First-principles data

Calculations on orthorhombic ScTeS (Cmcm) with hybrid DFT (HSE06) yield a computed band gap with spin-orbit coupling of 0.00 eV.
With DFT (r2SCAN), we obtain for La2Au3Zn (Fmmm) a computed band gap with spin-orbit coupling of 0.00 eV.
Calculations on La5GaTe4 (I4/m) with hybrid DFT (HSE06) yield a computed band gap with spin-orbit coupling of 0.00 eV.
Calculations on orthorhombic Mg3PtZn (Pmmn) with DFT (r2SCAN) yield a computed band gap with spin-orbit coupling of 0.00 eV.
Calculations on monoclinic PtTi2Se6 (C2/m) with r²SCAN+rVV10 yield a computed band gap with spin-orbit coupling of 0.00 eV.
With hybrid DFT (HSE06), we obtain for AuSnTe (Pca21) a computed band gap with spin-orbit coupling of 0.00 eV.
With DFT (r2SCAN), we obtain for tetragonal Ti2ZnSn (I4/mmm) a computed band gap with spin-orbit coupling of 0.00 eV.
Calculations on rhombohedral Cs4La3BiS8 (R-3m) with hybrid DFT (HSE06) yield a computed band gap with spin-orbit coupling of 2.79 eV.
Calculations on monoclinic Sc3GeTe2 (C2/c) with hybrid DFT (HSE06) yield a computed band gap with spin-orbit coupling of 0.00 eV.
Calculations on trigonal Y2AsI2 (P-3m1) with r²SCAN+rVV10 yield a computed band gap with spin-orbit coupling of 0.00 eV.
With DFT (r2SCAN), we obtain for rhombohedral ScPt4Al3 (R-3m) a computed band gap with spin-orbit coupling of 0.00 eV.
Calculations on orthorhombic MgHf5Co6 (Immm) with DFT (r2SCAN) yield a computed band gap with spin-orbit coupling of 0.00 eV.
Calculations on monoclinic Rb2Au2Sn (C2/c) with DFT (r2SCAN) yield a computed band gap with spin-orbit coupling of 0.00 eV.
With DFT (r2SCAN), we obtain for tetragonal Sr5Pb3 (I4/mcm) a computed band gap with spin-orbit coupling of 0.00 eV.
With DFT (r2SCAN), we obtain for orthorhombic CaAuGe (Pnma) a computed band gap with spin-orbit coupling of 0.00 eV.
With DFT (r2SCAN), we obtain for orthorhombic MgPt8In2 (Immm) a computed band gap with spin-orbit coupling of 0.00 eV.